Crystal	Case	Functional	Remark	Result
gas-phase ligand-exchange reaction InH2F + SiH4 → InH3 + SiH3F	-	transition-state theory with Eckart tunneling on PW6B95-D3(BJ)//ωB97X-D3(BJ)	not checked against measurements; overstated, as the saddle lies below the reactants	log10 of the rate constant in cm³ molecule⁻¹ s⁻¹ (100 °C, high-pressure limit) -13.4; log10 of the rate constant in cm³ molecule⁻¹ s⁻¹ (200 °C, high-pressure limit) -13.2; log10 of the rate constant in cm³ molecule⁻¹ s⁻¹ (300 °C, high-pressure limit) -13.1; log10 of the rate constant in cm³ molecule⁻¹ s⁻¹ (400 °C, high-pressure limit) -12.9
the gas-phase protolysis RuCp2 + PH3 → Ru(PH2)Cp + CpH	-	transition-state theory with Eckart tunneling on PW6B95-D3(BJ)//ωB97X-D3(BJ)	the same calculation in ωB97M-V missed its lab check on rates; another path may be far faster	log10 of the rate constant in cm³ molecule⁻¹ s⁻¹ (100 °C, high-pressure limit) -41.7; log10 of the rate constant in cm³ molecule⁻¹ s⁻¹ (200 °C, high-pressure limit) -34.8; log10 of the rate constant in cm³ molecule⁻¹ s⁻¹ (300 °C, high-pressure limit) -30.8; log10 of the rate constant in cm³ molecule⁻¹ s⁻¹ (400 °C, high-pressure limit) -28.0
gas-phase reaction Ta(CH3O)I4 + CH3OH → Ta(CH3O)2I3 + HI	-	transition-state theory with Eckart tunneling on ωB97M-V//ωB97X-D3(BJ)	this method missed its lab check on rates	log10 of the rate constant in cm³ molecule⁻¹ s⁻¹ (100 °C, high-pressure limit) -13.8; log10 of the rate constant in cm³ molecule⁻¹ s⁻¹ (200 °C, high-pressure limit) -14.0; log10 of the rate constant in cm³ molecule⁻¹ s⁻¹ (300 °C, high-pressure limit) -14.1; log10 of the rate constant in cm³ molecule⁻¹ s⁻¹ (400 °C, high-pressure limit) -14.2
ligand-exchange reaction (COD)Pt(CH3)2 + TiCl4 → (COD)Pt(CH3)Cl + Ti(CH3)Cl3 in the gas phase	cod: 1,5-cyclooctadiene	transition-state theory with Eckart tunneling on r2SCAN-D4//ωB97X-D3(BJ)	not checked against measurements	log10 of the rate constant in cm³ molecule⁻¹ s⁻¹ (100 °C, high-pressure limit) -26.8; log10 of the rate constant in cm³ molecule⁻¹ s⁻¹ (200 °C, high-pressure limit) -24.6; log10 of the rate constant in cm³ molecule⁻¹ s⁻¹ (300 °C, high-pressure limit) -23.1; log10 of the rate constant in cm³ molecule⁻¹ s⁻¹ (400 °C, high-pressure limit) -22.0
homogeneous gas-phase addition reaction MoO2(acac)2 + NH3 → Mo(NH2O)(acac)2(OH)	acac: acetylacetonate	transition-state theory with Eckart tunneling on PW6B95-D3(BJ)//ωB97X-D3(BJ)	not checked against measurements; needs a change of spin, so may be far slower; may be far slower at low pressure; a path in another spin may be far faster	log10 of the rate constant in cm³ molecule⁻¹ s⁻¹ (100 °C, triplet path, high-pressure limit) -52.3; log10 of the rate constant in cm³ molecule⁻¹ s⁻¹ (200 °C, triplet path, high-pressure limit) -44.1; log10 of the rate constant in cm³ molecule⁻¹ s⁻¹ (300 °C, triplet path, high-pressure limit) -38.7; log10 of the rate constant in cm³ molecule⁻¹ s⁻¹ (400 °C, triplet path, high-pressure limit) -34.9
gas-phase abstraction Ni(EtCp)2 + CH3 → Ni(cyclo[C(CH2CH2)CHCHCHCH])(EtCp) + CH4	-	transition-state theory with Eckart tunneling on ωB97M-V//ωB97X-D3(BJ)	not checked against measurements; spin-contaminated	log10 of the rate constant in cm³ molecule⁻¹ s⁻¹ (100 °C, high-pressure limit) -20.6; log10 of the rate constant in cm³ molecule⁻¹ s⁻¹ (200 °C, high-pressure limit) -19.3; log10 of the rate constant in cm³ molecule⁻¹ s⁻¹ (300 °C, high-pressure limit) -18.4; log10 of the rate constant in cm³ molecule⁻¹ s⁻¹ (400 °C, high-pressure limit) -17.7
gas-phase oxidative-addition pathway from Mo(CH2CHCHCH2)2 + SiH2Cl2 to Mo(CH2CHCHCH2)2(SiH2Cl)Cl	-	transition-state theory with Eckart tunneling on r2SCAN-D4//ωB97X-D3(BJ)	the same calculation in ωB97M-V missed its lab check on rates; in ωB97M-V at 300 °C it's limited by collisions, so only an upper bound; needs a change of spin, so may be far slower; another path, which needs no crossing of spins, may set the rate; overstated, as the saddle lies below the reactants; may be far slower at low pressure	log10 of the rate constant in cm³ molecule⁻¹ s⁻¹ (100 °C, singlet path, high-pressure limit) -9.6; log10 of the rate constant in cm³ molecule⁻¹ s⁻¹ (200 °C, singlet path, high-pressure limit) -9.5; log10 of the rate constant in cm³ molecule⁻¹ s⁻¹ (300 °C, singlet path, high-pressure limit) -9.5; log10 of the rate constant in cm³ molecule⁻¹ s⁻¹ (400 °C, singlet path, high-pressure limit) -9.5
the gas-phase ligand exchange SiHCl(CH2CH3)2 + Zn(C2H5)2 → SiH(CH2CH3)3 + Zn(C2H5)Cl	-	transition-state theory with Eckart tunneling on PW6B95-D3(BJ)//ωB97X-D3(BJ)	not checked against measurements	log10 of the rate constant in cm³ molecule⁻¹ s⁻¹ (100 °C, high-pressure limit) -29.9; log10 of the rate constant in cm³ molecule⁻¹ s⁻¹ (200 °C, high-pressure limit) -27.1; log10 of the rate constant in cm³ molecule⁻¹ s⁻¹ (300 °C, high-pressure limit) -25.2; log10 of the rate constant in cm³ molecule⁻¹ s⁻¹ (400 °C, high-pressure limit) -23.9
the gas-phase abstraction Si(CH3)3(N(CH3)2) + NH2 → Si(CH2)(CH3)2(N(CH3)2) + NH3	-	transition-state theory with Eckart tunneling on PBE0-D3(BJ)//ωB97X-D3(BJ)	-	log10 of the rate constant in cm³ molecule⁻¹ s⁻¹ (100 °C, high-pressure limit) -15.1; log10 of the rate constant in cm³ molecule⁻¹ s⁻¹ (200 °C, high-pressure limit) -14.9; log10 of the rate constant in cm³ molecule⁻¹ s⁻¹ (300 °C, high-pressure limit) -14.6; log10 of the rate constant in cm³ molecule⁻¹ s⁻¹ (400 °C, high-pressure limit) -14.5
gas-phase abstraction from RuCl2(CO)3 by CH3 to form RuCl(CO)3 and CH3Cl	-	transition-state theory with Eckart tunneling on ωB97M-V//ωB97X-D3(BJ) (ωB97X-V for some structures)	not checked against measurements	log10 of the rate constant in cm³ molecule⁻¹ s⁻¹ (100 °C, high-pressure limit) -15.5; log10 of the rate constant in cm³ molecule⁻¹ s⁻¹ (200 °C, high-pressure limit) -15.1; log10 of the rate constant in cm³ molecule⁻¹ s⁻¹ (300 °C, high-pressure limit) -14.8; log10 of the rate constant in cm³ molecule⁻¹ s⁻¹ (400 °C, high-pressure limit) -14.5
gas-phase reaction HfCpCl3 + Si(OCH3)(OSiH3)3 → Hf(CH3O)Cl3 + Si(OSiH3)3(cyclo[CHCHCHCHCH])	second reactant: a molecular model of a methoxy group; surface modeled: silica	transition-state theory with Eckart tunneling on PBE0-D3(BJ)//ωB97X-D3(BJ)	not checked against measurements; another of the model's groups binds in the highest saddle, which may lie too low	log10 of the rate constant in cm³ molecule⁻¹ s⁻¹ (100 °C, high-pressure limit) -36.0; log10 of the rate constant in cm³ molecule⁻¹ s⁻¹ (200 °C, high-pressure limit) -32.2; log10 of the rate constant in cm³ molecule⁻¹ s⁻¹ (300 °C, high-pressure limit) -29.7; log10 of the rate constant in cm³ molecule⁻¹ s⁻¹ (400 °C, high-pressure limit) -27.9
the gas-phase ligand exchange NbHCl4 + SiH4 → NbH2Cl3 + SiH3Cl	-	transition-state theory with Eckart tunneling on PBE0-D3(BJ)//ωB97X-D3(BJ)	not checked against measurements	log10 of the rate constant in cm³ molecule⁻¹ s⁻¹ (100 °C, high-pressure limit) -24.6; log10 of the rate constant in cm³ molecule⁻¹ s⁻¹ (200 °C, high-pressure limit) -22.3; log10 of the rate constant in cm³ molecule⁻¹ s⁻¹ (300 °C, high-pressure limit) -20.7; log10 of the rate constant in cm³ molecule⁻¹ s⁻¹ (400 °C, high-pressure limit) -19.6
gas-phase abstraction Ir(cod)Cp + OH → Ir(cyclo[CH2CH2CHCHCH2CHCHCH])Cp + H2O	cod: 1,5-cyclooctadiene	transition-state theory with Eckart tunneling on r2SCAN-D4//ωB97X-D3(BJ)	not checked against measurements; overstated, as the saddle lies below the reactants	log10 of the rate constant in cm³ molecule⁻¹ s⁻¹ (100 °C, high-pressure limit) -9.3; log10 of the rate constant in cm³ molecule⁻¹ s⁻¹ (200 °C, high-pressure limit) -9.3; log10 of the rate constant in cm³ molecule⁻¹ s⁻¹ (300 °C, high-pressure limit) -9.7; log10 of the rate constant in cm³ molecule⁻¹ s⁻¹ (400 °C, high-pressure limit) -10.1
the gas-phase protolysis SiHCl2NH2 + NH3 → SiHCl(NH2)2 + HCl	-	transition-state theory with Eckart tunneling on CCSD(T)//ωB97X-D3(BJ)	the same calculation in ωB97M-V missed its lab check on rates	log10 of the rate constant in cm³ molecule⁻¹ s⁻¹ (100 °C, high-pressure limit) -18.0; log10 of the rate constant in cm³ molecule⁻¹ s⁻¹ (200 °C, high-pressure limit) -17.2; log10 of the rate constant in cm³ molecule⁻¹ s⁻¹ (300 °C, high-pressure limit) -16.6; log10 of the rate constant in cm³ molecule⁻¹ s⁻¹ (400 °C, high-pressure limit) -16.2
the gas-phase protolysis In(CH3)2(NH2) + NH3 → In(CH3)(NH2)2 + CH4	-	transition-state theory with Eckart tunneling on CCSD(T)//ωB97X-D3(BJ)	the same calculation in ωB97M-V missed its lab check on rates; its basis overbinds saddles with such heavy atoms, so the barrier is probably too low	log10 of the rate constant in cm³ molecule⁻¹ s⁻¹ (100 °C, high-pressure limit) -25.6; log10 of the rate constant in cm³ molecule⁻¹ s⁻¹ (200 °C, high-pressure limit) -23.2; log10 of the rate constant in cm³ molecule⁻¹ s⁻¹ (300 °C, high-pressure limit) -21.5; log10 of the rate constant in cm³ molecule⁻¹ s⁻¹ (400 °C, high-pressure limit) -20.3
vapor-phase reaction of CoCl2(TMEDA) with SiH2Cl2 to form CoHCl(TMEDA) and SiHCl3	tmeda: tetramethylethylenediamine	transition-state theory with Eckart tunneling on r2SCAN-D4//ωB97X-D3(BJ)	not checked against measurements	log10 of the rate constant in cm³ molecule⁻¹ s⁻¹ (100 °C, high-pressure limit) -25.2; log10 of the rate constant in cm³ molecule⁻¹ s⁻¹ (200 °C, high-pressure limit) -23.3; log10 of the rate constant in cm³ molecule⁻¹ s⁻¹ (300 °C, high-pressure limit) -22.1; log10 of the rate constant in cm³ molecule⁻¹ s⁻¹ (400 °C, high-pressure limit) -21.2
the gas-phase protolysis HfH2(CH3O)2 + H2 → HfH3(CH3O) + CH3OH	-	transition-state theory with Eckart tunneling on PBE0-D3(BJ)//ωB97X-D3(BJ)	the same calculation in ωB97M-V missed its lab check on rates; in ωB97M-V at 300 °C it's limited by the products' separation, so only an upper bound	log10 of the rate constant in cm³ molecule⁻¹ s⁻¹ (100 °C, high-pressure limit) -35.1; log10 of the rate constant in cm³ molecule⁻¹ s⁻¹ (200 °C, high-pressure limit) -29.3; log10 of the rate constant in cm³ molecule⁻¹ s⁻¹ (300 °C, high-pressure limit) -25.6; log10 of the rate constant in cm³ molecule⁻¹ s⁻¹ (400 °C, high-pressure limit) -23.1
the gas-phase reaction MoO2Br2 + SiCl(OSiH3)3 → MoO(OSi(OSiH3)3)Br2Cl	second reactant: a molecular model of a chloride; surface modeled: silica	transition-state theory with Eckart tunneling on PBE0-D3(BJ)//ωB97X-D3(BJ)	not checked against measurements; another of the model's groups binds in the highest saddle, which may lie too low	log10 of the rate constant in cm³ molecule⁻¹ s⁻¹ (100 °C, high-pressure limit) -27.7; log10 of the rate constant in cm³ molecule⁻¹ s⁻¹ (200 °C, high-pressure limit) -25.5; log10 of the rate constant in cm³ molecule⁻¹ s⁻¹ (300 °C, high-pressure limit) -24.1; log10 of the rate constant in cm³ molecule⁻¹ s⁻¹ (400 °C, high-pressure limit) -23.0
gas-phase protolytic release of cyclopentadiene from CpTa(CO)4 by PH3, leaving Ta(PH2)(CO)4	-	transition-state theory with Eckart tunneling on r2SCAN-D4//ωB97X-D3(BJ)	the same calculation in ωB97M-V missed its lab check on rates	log10 of the rate constant in cm³ molecule⁻¹ s⁻¹ (100 °C, high-pressure limit) -39.2; log10 of the rate constant in cm³ molecule⁻¹ s⁻¹ (200 °C, high-pressure limit) -33.2; log10 of the rate constant in cm³ molecule⁻¹ s⁻¹ (300 °C, high-pressure limit) -29.6; log10 of the rate constant in cm³ molecule⁻¹ s⁻¹ (400 °C, high-pressure limit) -27.2
gas-phase reaction W(OH)3Br2 + H2O → W(OH)4Br + HBr	-	transition-state theory with Eckart tunneling on ωB97M-V//ωB97X-D3(BJ)	this method missed its lab check on rates; strong spin-orbit coupling is left out	log10 of the rate constant in cm³ molecule⁻¹ s⁻¹ (100 °C, high-pressure limit) -13.7; log10 of the rate constant in cm³ molecule⁻¹ s⁻¹ (200 °C, high-pressure limit) -13.8; log10 of the rate constant in cm³ molecule⁻¹ s⁻¹ (300 °C, high-pressure limit) -13.9; log10 of the rate constant in cm³ molecule⁻¹ s⁻¹ (400 °C, high-pressure limit) -13.9
gas-phase reaction TaCl5 + CH3SH → Ta(CH3S)Cl4 + HCl	-	transition-state theory with Eckart tunneling on PW6B95-D3(BJ)//ωB97X-D3(BJ)	the same calculation in ωB97M-V missed its lab check on rates	log10 of the rate constant in cm³ molecule⁻¹ s⁻¹ (100 °C, high-pressure limit) -17.1; log10 of the rate constant in cm³ molecule⁻¹ s⁻¹ (200 °C, high-pressure limit) -16.5; log10 of the rate constant in cm³ molecule⁻¹ s⁻¹ (300 °C, high-pressure limit) -16.0; log10 of the rate constant in cm³ molecule⁻¹ s⁻¹ (400 °C, high-pressure limit) -15.7
the gas-phase ligand exchange WH(O)2Cl + AlH3 → WH2(O)2 + AlH2Cl	-	transition-state theory with Eckart tunneling on PW6B95-D3(BJ)//ωB97X-D3(BJ)	not checked against measurements; in ωB97M-V at 300 °C it's limited by collisions, so only an upper bound; overstated, as the saddle lies below the reactants; the pair may be trapped as a complex	log10 of the rate constant in cm³ molecule⁻¹ s⁻¹ (100 °C, high-pressure limit) -9.4; log10 of the rate constant in cm³ molecule⁻¹ s⁻¹ (200 °C, high-pressure limit) -9.3; log10 of the rate constant in cm³ molecule⁻¹ s⁻¹ (300 °C, high-pressure limit) -9.3; log10 of the rate constant in cm³ molecule⁻¹ s⁻¹ (400 °C, high-pressure limit) -9.3
the gas-phase ligand exchange RuOF4 + BCl3 → RuOClF3 + BCl2F	-	transition-state theory with Eckart tunneling on CCSD(T)//ωB97X-D3(BJ)	not checked against measurements; part of the path wasn't followed, so the barrier may be higher; its basis overbinds saddles with such heavy atoms, so the barrier is probably too low	log10 of the rate constant in cm³ molecule⁻¹ s⁻¹ (100 °C, high-pressure limit) -17.1; log10 of the rate constant in cm³ molecule⁻¹ s⁻¹ (200 °C, high-pressure limit) -16.6; log10 of the rate constant in cm³ molecule⁻¹ s⁻¹ (300 °C, high-pressure limit) -16.1; log10 of the rate constant in cm³ molecule⁻¹ s⁻¹ (400 °C, high-pressure limit) -15.8
gas-phase reaction TaBr3F2 + HF → TaBr2F3 + HBr	-	transition-state theory with Eckart tunneling on CCSD(T)//ωB97X-D3(BJ)	the same calculation in ωB97M-V missed its lab check on rates; its basis overbinds saddles with such heavy atoms, so the barrier is probably too low	log10 of the rate constant in cm³ molecule⁻¹ s⁻¹ (100 °C, high-pressure limit) -12.7; log10 of the rate constant in cm³ molecule⁻¹ s⁻¹ (200 °C, high-pressure limit) -12.8; log10 of the rate constant in cm³ molecule⁻¹ s⁻¹ (300 °C, high-pressure limit) -12.8; log10 of the rate constant in cm³ molecule⁻¹ s⁻¹ (400 °C, high-pressure limit) -12.7
gas-phase oxidative-addition pathway from Co(CH2CHCH2)(CO)2 + CH3OH to CoH(CH2CHCH2)(CH3O)(CO)2	-	transition-state theory with Eckart tunneling on CCSD(T)//ωB97X-D3(BJ)	the same calculation in ωB97M-V missed its lab check on rates; a large T1 diagnostic; may be far slower at low pressure; its basis overbinds saddles with such heavy atoms, so the barrier is probably too low	log10 of the rate constant in cm³ molecule⁻¹ s⁻¹ (100 °C, high-pressure limit) -30.3; log10 of the rate constant in cm³ molecule⁻¹ s⁻¹ (200 °C, high-pressure limit) -27.1; log10 of the rate constant in cm³ molecule⁻¹ s⁻¹ (300 °C, high-pressure limit) -24.9; log10 of the rate constant in cm³ molecule⁻¹ s⁻¹ (400 °C, high-pressure limit) -23.3
gas-phase ligand-exchange reaction WO2Cl2 + SiH(CH3)3 → WH(O)2Cl + SiCl(CH3)3	-	transition-state theory with Eckart tunneling on PW6B95-D3(BJ)//ωB97X-D3(BJ)	not checked against measurements	log10 of the rate constant in cm³ molecule⁻¹ s⁻¹ (100 °C, high-pressure limit) -25.0; log10 of the rate constant in cm³ molecule⁻¹ s⁻¹ (200 °C, high-pressure limit) -22.9; log10 of the rate constant in cm³ molecule⁻¹ s⁻¹ (300 °C, high-pressure limit) -21.5; log10 of the rate constant in cm³ molecule⁻¹ s⁻¹ (400 °C, high-pressure limit) -20.5
gas-phase reaction Ti(CH3)Cl3 + HI → Ti(CH3)Cl2I + HCl	-	transition-state theory with Eckart tunneling on r2SCAN-D4//ωB97X-D3(BJ)	the same calculation in ωB97M-V missed its lab check on rates	log10 of the rate constant in cm³ molecule⁻¹ s⁻¹ (100 °C, high-pressure limit) -19.5; log10 of the rate constant in cm³ molecule⁻¹ s⁻¹ (200 °C, high-pressure limit) -18.1; log10 of the rate constant in cm³ molecule⁻¹ s⁻¹ (300 °C, high-pressure limit) -17.2; log10 of the rate constant in cm³ molecule⁻¹ s⁻¹ (400 °C, high-pressure limit) -16.5
the gas-phase reaction HfI4 + Si(OH)(CH3)(OSiH3)2 → Hf(OSi(CH3)(OSiH3)2)I3 + HI	second reactant: a molecular model of a silanol beside a methyl; surface modeled: a low-k organosilicate	transition-state theory with Eckart tunneling on r2SCAN-D4//ωB97X-D3(BJ)	not checked against measurements; another of the model's groups binds in the highest saddle, which may lie too low; overstated, as the saddle lies below the reactants	log10 of the rate constant in cm³ molecule⁻¹ s⁻¹ (100 °C, high-pressure limit) -15.6; log10 of the rate constant in cm³ molecule⁻¹ s⁻¹ (200 °C, high-pressure limit) -15.9; log10 of the rate constant in cm³ molecule⁻¹ s⁻¹ (300 °C, high-pressure limit) -16.1; log10 of the rate constant in cm³ molecule⁻¹ s⁻¹ (400 °C, high-pressure limit) -16.1
gas-phase reaction MoOCl4 + PH3 → MoO(PH2)Cl3 + HCl	-	transition-state theory with Eckart tunneling on PW6B95-D3(BJ)//ωB97X-D3(BJ)	the same calculation in ωB97M-V missed its lab check on rates	log10 of the rate constant in cm³ molecule⁻¹ s⁻¹ (100 °C, high-pressure limit) -21.6; log10 of the rate constant in cm³ molecule⁻¹ s⁻¹ (200 °C, high-pressure limit) -19.9; log10 of the rate constant in cm³ molecule⁻¹ s⁻¹ (300 °C, high-pressure limit) -18.8; log10 of the rate constant in cm³ molecule⁻¹ s⁻¹ (400 °C, high-pressure limit) -17.9
vapor-phase exchange reaction of SiH(CH3)2(N(CH3)2) with AlH3 producing SiH2(CH3)(N(CH3)2) and AlH2(CH3)	-	transition-state theory with Eckart tunneling on PBE0-D3(BJ)//ωB97X-D3(BJ)	not checked against measurements	log10 of the rate constant in cm³ molecule⁻¹ s⁻¹ (100 °C, high-pressure limit) -20.7; log10 of the rate constant in cm³ molecule⁻¹ s⁻¹ (200 °C, high-pressure limit) -19.4; log10 of the rate constant in cm³ molecule⁻¹ s⁻¹ (300 °C, high-pressure limit) -18.6; log10 of the rate constant in cm³ molecule⁻¹ s⁻¹ (400 °C, high-pressure limit) -17.9
gas-phase protolysis Ti(N(CH3)2)3Cp + HCOOH → Ti(N(CH3)2)3(HCOO) + CpH	-	transition-state theory with Eckart tunneling on ωB97M-V//ωB97X-D3(BJ)	this method missed its lab check on rates; part of the path wasn't followed, so the barrier may be higher	log10 of the rate constant in cm³ molecule⁻¹ s⁻¹ (100 °C, high-pressure limit) -25.7; log10 of the rate constant in cm³ molecule⁻¹ s⁻¹ (200 °C, high-pressure limit) -23.6; log10 of the rate constant in cm³ molecule⁻¹ s⁻¹ (300 °C, high-pressure limit) -22.1; log10 of the rate constant in cm³ molecule⁻¹ s⁻¹ (400 °C, high-pressure limit) -21.1
gas-phase ligand-exchange reaction MoO2(CH3)Cl + Al(CH3)3 → MoO2(CH3)2 + Al(CH3)2Cl	-	transition-state theory with Eckart tunneling on r2SCAN-D4//ωB97X-D3(BJ)	not checked against measurements; part of the path wasn't followed, so the barrier may be higher; overstated, as the saddle lies below the reactants	log10 of the rate constant in cm³ molecule⁻¹ s⁻¹ (100 °C, high-pressure limit) -10.4; log10 of the rate constant in cm³ molecule⁻¹ s⁻¹ (200 °C, high-pressure limit) -11.4; log10 of the rate constant in cm³ molecule⁻¹ s⁻¹ (300 °C, high-pressure limit) -12.0; log10 of the rate constant in cm³ molecule⁻¹ s⁻¹ (400 °C, high-pressure limit) -12.4